With PBE0-D3(BJ), we obtain for gaseous Pd(PF3)4 a d_Pd-P (central atom-ligand bond) of 2.267 Å, an intrinsic atomic orbital charge on the central Pd of 0.12 e and a QTAIM charge on the central Pd of -0.24 e.